{"compound": "MoS3Se3W2", "space_group": "#8", "system": "+1.6% equibiaxial strain in (001)", "method": "HSE06@PBE", "computed direct gap E_g,dir [eV]": 2.098}
{"compound": "CoFe2Rh", "space_group": "#65", "system": "+1.5% equibiaxial strain in (100)", "method": "DFT-PBEsol", "computed energy band gap [eV]": 0.00}
{"compound": "cubic AlLaO3", "space_group": "#221", "method": "PET-OMat-S (machine-learned potential)", "arithmetic mean of the Voigt and Reuss shear moduli [GPa]": 126.3, "E_VRH [GPa]": 310.9, "relative energy vs. the Imma polymorph [meV atom⁻¹]": 6.38, "Poisson's ratio from the Hill-averaged bulk and shear moduli": 0.231, "longitudinal wave velocity of the polycrystalline aggregate [km s⁻¹]": 7.496, "transverse sound velocity v_t of the polycrystalline aggregate [km s⁻¹]": 4.434}
{"compound": "tetragonal perovskite BaO3Ti", "method": "DFT-HSE06", "computed energy band gap [eV]": 3.26, "experiment": "band gap = 3.25 eV"}
{"compound": "AuCuSn2", "space_group": "#58", "system": "uniaxial strain ∥ [001]: +1%", "method": "DFT (LDA)", "mean density of states in a window of roughly ±0.2 eV centred on E_F [states/eV per atom]": 0.309, "strain energy E_s [meV atom⁻¹]": 0.304, "uniaxial stress (tension positive) [GPa]": 0.714}
{"compound": "NaBa2LaTi4O12", "space_group": "P4/mmm", "method": "SevenNet-0 (machine-learned potential)", "enthalpy of formation [eV/atom]": -3.09}
{"compound": "FeS", "system": "nanosheet, in the FeSe lattice", "method": "DFT (LDA)", "remark": "doubtful", "mean density of states in a window of roughly ±0.2 eV centred on E_F [states/eV per atom]": 0.491}
{"compound": "ordered Ba0.5Sr0.5ZrO3", "space_group": "#44", "method": "MACE-MPA-0 (machine-learned potential)", "enthalpy of formation [eV/atom]": -3.38}
{"compound": "GePb2Te3", "space_group": "#156", "method": "DFT-PBEsol", "harmonic average of the effective mass of holes over crystal directions [mₑ]": 0.159}
{"compound": "ordered In0.5Al0.5N", "space_group": "#122", "method": "PBEsol+D3(BJ)", "computed direct gap E_g,dir [eV]": 1.438, "experiment": "In0.5Al0.5N (alloy, wurtzite, P63mc): optical gap = 2.56 eV (film, sputtered on sapphire, degenerate n-type 10^20-10^21 cm-3, Burstein-Moss shifted)"}
{"compound": "TiV2W", "space_group": "#225", "method": "DFT-PBEsol", "lowest optical phonon frequency at Γ (imaginary shown as negative) [cm-1]": 187.9}
{"compound": "ordered WSe1.5Te0.5", "space_group": "#156", "system": "-0.5% equibiaxial strain in (0001)", "method": "optB88-vdW", "remark": "doubtful", "m_e* [mₑ]": 0.50}
{"compound": "Ga5In2N7", "space_group": "#119", "method": "DFT-PBEsol", "harmonic average of the effective mass of holes over crystal directions [mₑ]": 0.250}
{"compound": "Ge4TeSe3", "space_group": "R3m", "system": "+3.6% uniaxial strain along [0001]", "method": "DFT-PBEsol", "average Poisson strain [%]": -0.697}
{"compound": "Na3NbO8", "space_group": "#121", "method": "DFT-PBE", "remark": "doubtful", "harmonic average of the effective mass of holes over crystal directions [mₑ]": 5.657}
{"compound": "PbSiGe2", "space_group": "P3m1", "system": "-3% biaxial strain in the (11-20) plane", "method": "DFT-PBEsol", "a [Å]": 4.093, "lattice constant c [Å]": 13.45, "ρ [g/cm3]": 6.298, "mean NN distance [Å]": 2.466, "minimum distance from Pb to its nearest neighbors [Å]": 2.590, "distance from Pb to its farthest first-shell neighbor [Å]": 2.677}